Calculated properties

Sr18Co12O35 (P1)
functional: HSE06 hybrid DFT
calculated band gap including spin-orbit coupling: 2.08 eV

La11LuY12O24(O2)12 (#8)
functional: HSE06 hybrid DFT
calculated band gap including spin-orbit coupling: 5.43 eV

Pb4(CO3)Br6·H2O (P21/m), gap: HSE06, wavelength: 589, thickness: 500
functional: HSE06 (with r2SCAN's spin-orbit coupling added)
calculated band gap including spin-orbit coupling: 3.29 eV
calculated difference between the minimum direct and fundamental band gaps including spin–orbit coupling: 0.01 eV

Be8Cd8Sn16BiP31 (P1)
functional: r2SCANh
calculated band gap including spin-orbit coupling: 1.36 eV
ρ: 4.62 g/cm^3
energy relative to competing phases: 43 meV atom⁻¹

Sr16HgZn7P16 (#1)
functional: HSEsol
calculated band gap including spin-orbit coupling: 1.47 eV
ρ: 4.29 g/cm^3
energy relative to competing phases: -3 meV atom⁻¹

GaAl31Ge16Te16 (#3)
functional: HSEsol
calculated band gap including spin-orbit coupling: 1.38 eV
ρ: 4.07 g/cm^3
energy relative to competing phases: 1 meV atom⁻¹

Ca8Ti8Te7SeO48 (#149)
functional: r2SCANh
calculated band gap including spin-orbit coupling: 3.89 eV
ρ: 4.46 g/cm^3
energy relative to competing phases: 17 meV atom⁻¹

PbZn7Ga16Ge8N32 (I-42m)
functional: r2SCANh
calculated band gap including spin-orbit coupling: 1.23 eV
ρ: 6.34 g/cm^3
energy relative to competing phases: 62 meV atom⁻¹